Computed values

bare GaN (10-10) substrate, surface Ga atom (bonded to 3 N, and to N of the adsorbate; 0.1 Å below the adsorbate-free surface's top heavy atom) beside reacted SiMe3(NMe2) (split into C4H12NSi (on Ga and N) and CH3 (on Ga)), at a coverage of 1.01/nm² by PBEsol ΔSCF on r2SCAN+rVV10 geometries (remark: its lab check passed, but had no case like this; its calibration, in a metal, may not carry over; other products may be lower) → Ga 2p3/2 binding energy (referenced to the vacuum level of the adsorbate-free surface, calibrated to one measured line) 1121.65 eV
bare, unpassivated amorphous InGaZnO4, surface Ga atom (bonded to 4 O, and to F of the adsorbate; 1.7 Å below the adsorbate-free surface's top heavy atom) beside intact adsorbed XeF2, at a coverage of 0.86/nm² by r2SCAN ΔSCF on r2SCAN+rVV10 geometries (remark: its lab check passed, but had no case like this; one small patch, and a learned potential made the glass; its calibration, in a metal, may not carry over; at best metastable, as a reacted form is lower) → Ga 2p3/2 binding energy (referenced to the vacuum level of the adsorbate-free surface, calibrated to one measured line) 1122.98 eV